Simulation summary

At the r2SCAN+rVV10 level, a sheet of WSeTe (two layers, parallel, Te over a hollow) (remark: doubtful) shows a VBM depth below vacuum of 5.5 eV.
At the DFT (r2SCAN) level, HfTiNb2C2N2 [P3m1] (2 + 2 superlattice) shows an E_form of -1.2 eV atom⁻¹.
At the rev-vdW-DF2 level, a 2D slab of vanadium ditelluride shows an E_vac − E_CBM of 5.1 eV.
According to HSE06@PBE, a sheet of GaSe has a calculated minimum direct band gap of 2.937 eV.
At the DFT-PBEsol level, yttrium niobate [P2/c] shows a hole conductivity effective mass (directional harmonic mean) of 1.732 m₀.
At the DFT (LDA) level, Mn2Cu2Cd2AlIn [P4mm] (1 + 1 superlattice) shows a D(E) averaged from about 0.4 eV below to about 0.4 eV above EF of 0.523 states/eV per atom, a degree of spin polarisation around EF of -22.71 % and a max. atomic spin moment ms of 2.967 μB.
At the PET-OMat-S (machine-learned potential) level, Ti2PI [P-6m2] shows a B0 of 86 GPa.
According to DFT-PBEsol, ordered NiSe0.5Te0.5 [P-6m2] has a D(E) averaged from about 0.4 eV below to about 0.4 eV above EF of 0.700 states/eV per atom.